Calculated properties

1. La₂CoO₅ (#1): r²SCAN+U formation energy -2.71 eV/atom
2. Ca7Bi3O2 (Cmmm): r²SCAN+rVV10 formation energy -1.70 eV/atom